| compound | space group | functional | spectral extent of optical hyperbolicity [eV] | average interband ε₂ between 800 and 2500 nm |
|---|---|---|---|---|
| Sc8C3NS4 | R-3m | r2SCAN | 0.01 | 0.20 |
| Nb4C2PS | P-6m2, no. 187 | r2SCAN | 0.00 | 48 |